Computed values

Q: What does HSE12 give for neutral H_i in IrPdSi in F-43m (periodic cell with 48 atoms)?
A: The N(E) within ~0.4 eV of E_F is 0.256 states/eV per atom.

Task: estimate the LDA result for Zn_In (site 2 of 4) in CuIn5Ni6 in P-6m2 (1/15 substitution).
Answer: N(E) within ~0.4 eV of E_F 0.588 states/eV per atom